Si self-diffusion along the Σ5 (310)[001] symmetric tilt grain boundary in diamond-cubic Si, charge 0 / HSE (remark: not checked against measurements; not relaxed in its magnetic state; a lower path may exist) / change in diffusion activation energy from bulk to boundary (direction of lowest activation energy) -1.14 eV
S diffusion along the coincidence interface of Cu(111) with Si-terminated 3C-SiC(111), 13:9 supercell match, relative rotation 13.9°, with the strain (-1.4% and -1.4%) applied to SiC / GGA-PBEsol (remark: the same calculation in r2SCAN missed its lab check; an idealized interface; may depend on the cell's width) / change in diffusion activation energy from bulk to boundary (direction of lowest activation energy) 0.68 eV / Qgb,min − Q_bulk + E_seg -0.47 eV
interfacial diffusion of Y at the Rh(111)/α-quartz SiO2(0001) coincidence interface with O termination, 13:4 supercell match, relative rotation 13.9°, with the strain (-1.5% and -1.5%) applied to SiO2 / r²SCAN (remark: this method missed its lab check; an idealized interface; metastable, as the host can rebuild around the defect; the defect probably lies lower away from the interface) / change in diffusion activation energy from bulk to boundary (direction of lowest activation energy) 0.09 eV / Qgb,min − Q_bulk + E_seg -4.71 eV